ScHf2Sb in Cmcm / r²SCAN+rVV10 / calculated density 9.58 g/cm3 / decomposition energy (negative if stable) -33 meV atom⁻¹ / cohesion energy 5.71 eV atom⁻¹ / Fermi-level density of states 0.75 per eV per atom
Nb2Te3 in C2/m / r2SCAN / calculated density 6.97 g/cm3
VPrO3 in P21/c / r²SCAN+U / calculated density 6.62 g/cm3; vs observed: VPrO3 (perovskite, Pnma): density 6.759 g/cm³ (from unit-cell volume)
PdTb2BaO5 in P4/mbm / G0W0 from r²SCAN (remark: 4f levels left out) / smallest direct quasiparticle gap from G0W0 on top of r2SCAN 4.24 eV / direct QP gap minus fundamental QP gap (G_0W_0 from r2SCAN) 0.11 eV
AlGa15Ag16Se24S8 in P1, (1-10) surface / r2SCAN / E_surf 0.42 J m⁻²
Cu4TeS3 in Pmn21 / r2SCAN / modulus of elasticity in shear 17 GPa / Young's modulus E 47 GPa
Ti6ZnSb in P-6m2 / r2SCAN / calculated energy band gap 0.00 eV
BiTh in Pm-3m, (321) surface / r2SCAN / E_surf 0.73 J m⁻²
NbSmSi in P4/nmm / r2SCAN / volume 21.7 Å3/atom
Ta3Bi7O18 in P1 / an optimally tuned hybrid (PBE-based, with a spin-orbit correction) / excess of the minimum direct energy gap over Eg as predicted by the optimally tuned hybrid 0.16 eV
CoNi15Si8O32 in C2/m / r²SCAN+U / calculated density 5.31 g/cm3 / decomposition energy (negative if stable) 1 meV atom⁻¹
TaSc4N5 in C2/m / r2SCAN / total magnetic moment per atom 0.00 μB per atom
PbFCl-type calcium fluorobromide / r2SCAN / modulus of elasticity in shear 18 GPa / Young's modulus E 44 GPa
Sn4In8TiMg3As16 in I-4m2 / r²SCAN+rVV10 / volume 27.7 Å3/atom
InBi3O6 in Cmc21 / HSE06 / calculated energy band gap 3.19 eV
Ga2Mn in P4/mmm / r2SCAN / formation enthalpy -0.16 eV atom⁻¹
Mg2Si (magnesium silicide) in Fm-3m / GW (G0W0 from r²SCAN) / calculated energy band gap 0.77 eV; vs observed: band gap 0.77 eV (cubic)
Al4CoAm2Ge2 in I4/mmm / r2SCAN / K0 83 GPa
ZrSr2O4 in Pbam, atoms: as cut / G0W0 from r²SCAN / calculated G₀W₀ quasiparticle band gap 5.74 eV
NiMoWP3 in C2/m / r2SCAN / calculated density 8.52 g/cm3 / decomposition energy (negative if stable) 66 meV atom⁻¹ / cohesion energy 5.24 eV atom⁻¹ / Fermi-level density of states 0.41 per eV per atom
InLa2N in P63/mmc / r2SCAN / formation enthalpy -0.95 eV atom⁻¹
wurtzite-derived magnesium germanium nitride / HSE06 with spin-orbit coupling where it matters, averaged at 300 K, over all directions / average effective mass of holes with the HSE06 hybrid functional 1.04 m₀
monoclinic germanium phosphide, H interstitial / r²SCAN+rVV10, against HSE06's band edges / distance of the deepest charge transition level from the closer band edge 0.33 eV / donor level below the CBM 0.33 eV / acceptor energy level EA measured from the top of the valence band 0.78 eV / ΔE_form(H_i, q = +1) at the VBM 0.99 eV
pyrochlore gadolinium titanate / r2SCAN / calculated density 6.58 g/cm3 / decomposition energy (negative if stable) -7 meV atom⁻¹ / cohesion energy 6.98 eV atom⁻¹; vs observed: density 6660 kg/m³